Computed values

- MoS4Se2Ta2 (space group P-6m2), (0001)-plane biaxial strain: +3%, cell clamped out of plane: rev-vdW-DF2 mean density of states in a window of roughly ±0.2 eV centred on E_F 0.628 states/eV per atom, E(ε) − E(0) 24.42 meV per atom, average in-plane normal stress (+ tensile, − compressive) 6.329 GPa
- Ta2WMoN4 (space group P3m1), at 8 GPa: AM05 mean density of states in a window of roughly ±0.2 eV centred on E_F 0.297 states/eV per atom
- CoInPd4 (space group Cmmm): r²SCAN+rVV10 mean density of states in a window of roughly ±0.2 eV centred on E_F 0.391 states/eV per atom, near-E_F spin polarization -17.77 %, maximum site-projected spin moment 2.198 μB
- Y3Ru2Sn (space group P4/mmm): LDA mean density of states in a window of roughly ±0.2 eV centred on E_F 0.436 states/eV per atom
- TiRh (space group P4/mmm), +1.5% uniaxial strain along [001]: HSE12s (remark: doubtful: the average over energy may be far from the value at the Fermi level itself, and can even change the other way) mean density of states in a window of roughly ±0.2 eV centred on E_F 0.745 states/eV per atom
- AgIn4LiSn2Sr2 (space group Amm2): r²SCAN+SOC mean density of states in a window of roughly ±0.2 eV centred on E_F 0.175 states/eV per atom
- IrPt3 (space group Pm-3m): r2SCAN (remark: doubtful) mean density of states in a window of roughly ±0.2 eV centred on E_F 1.481 states/eV per atom, average v_F 3.381 10⁵ m/s
- CrPd6Rh (space group P4/mmm): optB86b-vdW (remark: not the ground state; doubtful) mean density of states in a window of roughly ±0.2 eV centred on E_F 1.499 states/eV per atom, near-E_F spin polarization 31.07 %, maximum site-projected spin moment 2.884 μB
- AuLi4 (space group I4/m): r²SCAN+SOC mean density of states in a window of roughly ±0.2 eV centred on E_F 0.320 states/eV per atom
- V5Mn4Cu (space group P4/mmm): optB86b-vdW mean density of states in a window of roughly ±0.2 eV centred on E_F 0.586 states/eV per atom
- Co3Ni2Pd (space group P2/m): r2SCAN mean density of states in a window of roughly ±0.2 eV centred on E_F 0.709 states/eV per atom, near-E_F spin polarization -62.54 %, polycrystalline shear modulus in the Voigt-Reuss-Hill approximation 66.74 GPa, VRH-averaged elastic modulus E 181.0 GPa, maximum site-projected spin moment 2.056 μB, Poisson's ratio (Voigt–Reuss–Hill average) 0.356
- Ti3SeTe5 (space group P3m1), +4.5% shear strain between [1-100] and [11-20]: LDA mean density of states in a window of roughly ±0.2 eV centred on E_F 0.490 states/eV per atom
- FeSe2Tl (space group C2/m), -2% [010] uniaxial strain: v2-sregTM (remark: not the ground state; doubtful) mean density of states in a window of roughly ±0.2 eV centred on E_F 0.730 states/eV per atom
- Y3Fe2B2N3 (space group I4/mmm), spins ferromagnetic: r2SCAN mean density of states in a window of roughly ±0.2 eV centred on E_F 0.285 states/eV per atom, near-E_F spin polarization 0.13 %, maximum site-projected spin moment 1.871 μB
- As3PbZn2 (space group Cm): rSCAN mean density of states in a window of roughly ±0.2 eV centred on E_F 0.388 states/eV per atom
- AsSbSc (space group P4/nmm): LDA (remark: doubtful) mean density of states in a window of roughly ±0.2 eV centred on E_F 0.599 states/eV per atom